Calculated properties

Task: estimate the LDA result for ZrO$_{2}$:La,Ce (P21/c monoclinic), La on 6.25% and Ce on 3.12% of cation sites, compensating vacancies on 1.56% of O sites (fully relaxed, single Zr$_{29}$La$_{2}$CeO$_{63}$ SQS) (remark: not checked against measurements).
Answer: relative energy with respect to the ferroelectric Pca2_1 phase -9.6 meV per formula unit

Task: estimate the ωB97M-V/SMD//B3LYP-D4 result for the first transition state in the aqueous cleavage of the Si-Si bond of Si(SiH3)2(OH)-SiH3 (a cluster model of silicon) by F⁻ (6 further explicit waters, etchant at 1 mol/L, associative path; at this point: Si-F forms).
Answer: Wiberg bond order (WBO) of the silicon–silicon bond to the leaving group 0.90, net atomic charge of the silicon centre from intrinsic atomic orbitals 0.60 e, leaving-silicon IAO charge 0.26 e and Wiberg bond order of the Si–F bond being formed 0.15

Task: estimate the RPBE ΔSCF on r2SCAN+rVV10 geometries result for an N atom (bonded to 2 H and N) of gaseous 1,1-dimethylhydrazine (Me2NNH2) (isolated molecule).
Answer: E$_{B}$(N 1s) (E$_{vac}$ = 0, calibrated to one experimental line) 405.46 eV and N 1s core-level shift with respect to N bound to 3 H atoms in gaseous NH$_{3}$ -0.06 eV

Task: estimate the r2SCAN+rVV10 result for the reaction Mo(CO)6 → Mo(CO)5* + CO* at a full inhibitor layer of benzenethiol (bound by PhSH → C6H5* + S* + ½ H2; 2.0 per nm²), less one molecule per cell, on bare W(110) (1.48 nm² cell) (remark: not checked against measurements; other bonds change too).
Answer: ΔE, separated reactants → adsorbed products -4.81 eV

Q: What does r²SCAN give for an O atom (bonded to 1 In, 1 Ga and 2 Zn; to 1 In, 1 Ga and 1 Zn without the defect; 3.62 Å from the defect) at interstitial H (charge +1; as a hydroxyl; nearest metals Ga at 2.4 Å, Zn at 2.6 Å, Ga at 2.6 Å, Ga at 3.1 Å and Zn at 3.1 Å) in amorphous form of InGaZnO$_{4}$ (remark: such values missed their lab check; a learned potential made the glass)?
A: The ¹⁷O C_Q is -3.14 MHz and the asymmetry parameter η of the electric field gradient tensor is 0.53.

Q: What does a collision-limit estimate on CCSD(T)//PBE0-D3(BJ) give for the gas-phase reaction ZrCl3(NMe2) → ZrCl3 + NMe2 (remark: not checked against measurements)?
A: The log10 k$_{∞}$ (s⁻¹), upper bound, 200 °C is -23.2, the log10 k$_{∞}$ (s⁻¹), upper bound, 300 °C is -15.9 and the log10 k$_{∞}$ (s⁻¹), upper bound, 400 °C is -10.7.

Q: What does r2SCAN + transition-state theory give for H_i defect in amorphous In-Ga-Zn oxide, cation ratio In:Ga:Zn = 1:3:6 (average over sites) (remark: a learned potential made the glass; not checked against measurements; in r2SCAN it would probably ionise first at some sites)?
A: The log10 of the jump rate in Hz at 100 °C, lowest-barrier H hop between metal neighbours, charge state -1 is 3.3, the log10 of the jump rate in Hz at 250 °C, lowest-barrier H hop between metal neighbours, charge state -1 is 6.1 and the log10 of the jump rate in Hz at 400 °C, lowest-barrier H hop between metal neighbours, charge state -1 is 7.6.

Task: estimate the r2SCAN+rVV10 result for the reaction C6H6N* + H2O → aniline + OH* at a full inhibitor layer of aniline (bound by aniline → C6H6N* + ½ H2; 2.6 per nm²) on bare molybdenum(110) (surface cell area 1.54 nm²).
Answer: H–N separation at the saddle point for the bond that forms 1.43 angstrom, O–H separation at the saddle point for the bond that breaks 1.07 angstrom, shorter of the two scissile nitrogen–molybdenum bond distances at the transition state 2.29 angstrom, nitrogen–molybdenum distance in the transition state for the longer of the two such bonds broken in the reaction 3.22 angstrom, smallest of the 9 scissile carbon–molybdenum bond distances at the transition state 2.20 angstrom and longest of the 9 scissile C–Mo bond lengths in the TS geometry 3.47 angstrom

Q: What does r2SCAN-D4//ωB97X-D3(BJ) give for the gas-phase ion-pair formation e⁻ + Ru(acac)2(CO) → Ru(acac)2⁻ + CO⁺ + e⁻ (acac: acetylacetonato) (remark: not checked against measurements)?
A: The thermochemical threshold at 0 K is 14.74 eV.

Task: estimate the r2SCAN+rVV10 result for a 5-layer stack of GaS in AbbA BccB CaaC AbbA BccB stacking (sites lettered from the bottom, anions in capitals).
Answer: in-plane lattice constant held at the single-layer value 3.576 angstrom

Q: What does HSE give for a silicon atom occupying an oxygen lattice site in tetragonal perovskite BaTiO$_{3}$ (at the 1b Wyckoff position with 2 Ti nearest neighbours, average distance 2.05 Å) (remark: the perfect host is probably unstable at 0 K)?
A: The minimum Si–O interatomic distance in charge state +4 is 1.63 angstrom, the off-center displacement of Si (charge state +4) is 1.49 angstrom, the minimum Si–O interatomic distance in charge state +2 is 1.70 angstrom and the off-center displacement of Si (charge state +2) is 1.09 angstrom.

Task: estimate the PBEsol on rescaled r2SCAN geometries result for a free-standing (111) slab, 2.22 nm thick, of cubic Ir (Fm$\bar{3}$m) (10 monolayers, 300 K, transport along [10$\bar{1}$]) (remark: not checked against measurements).
Answer: ballistic conductance per unit width for a Fermi level shift of -0.2 eV 50.4 G₀/nm, ballistic conductance per unit width for a Fermi level shift of -0.1 eV 50.2 G₀/nm, ballistic conductance per unit width for a Fermi level shift of +0.1 eV 51.3 G₀/nm and ballistic conductance per unit width for a Fermi level shift of +0.2 eV 48.1 G₀/nm

Task: estimate the HSE06 on r2SCAN+rVV10 geometries result for P21/c HfO$_{2}$ with 6.25% of the cations replaced by Si (in-plane cell vectors of the polar phase's (001) plane scaled by -1% biaxial strain, own orientation of lowest energy, one special quasi-random Hf$_{30}$Si$_{2}$O$_{64}$ cell) (remark: not checked against measurements; the monoclinic phase is strongly distorted).
Answer: energy relative to the polar orthorhombic Pca2_1 film -49.8 meV per formula unit

Q: What does r2SCAN on HSE06 geometries give for cobalt in an interstitial position in monoclinic HfO$_{2}$ (charge +1, spin 1, about Ci symmetry, nucleus: Hf with 7 O at 2.03 to 2.27 Å, 4.7 Å from the atom with the most spin, mean of 2 alike)?
A: The net spin within the atom's Voronoi cell is 0.002 electrons.

Task: estimate the r²SCAN result for an In atom (neighbours O at 2.03, 2.05, 2.10 and 2.10 Å; nearest metal Zn at 3.08 Å; 2.24 Å from the defect) at an O vacancy (charge +1; the missing O was bonded to 3 In; nearest metals In at 2.1 Å, In at 2.2 Å, In at 2.3 Å, Ga at 3.0 Å and Ga at 3.4 Å) in a-InGaZnO (In:Ga:Zn = 3:2:1) (remark: a learned potential made the glass; it may ionize in a larger cell; this form is never the stable one in HSE06).
Answer: local s spin magnetization inside the PAW sphere 0.010 electrons, p component of the local spin magnetization in the PAW sphere 0.007 electrons and on-site d spin population (PAW sphere) 0.005 electrons

Task: estimate the LAK on r2SCAN geometries result for an In atom (bonded to 6 O at 2.13 to 2.32 Å) in a-InGaZnO (In:Ga:Zn = 3:1:2) (quenched sample no. 1, free of defects) (remark: such values missed their lab check, which had only other elements; a learned potential made the glass; the sign means little, as η is near 1).
Answer: C_Q (e²qQ/h) of ¹¹⁵In -82 MHz